Calculated properties

Task: estimate the r²SCAN result for the (10-10) surface of Ta2VFe3 (P63/mmc) (4.2 Å film) (remark: doubtful: it includes the strain energy of another functional's geometry).
Answer: surface formation energy 2.98 J/m²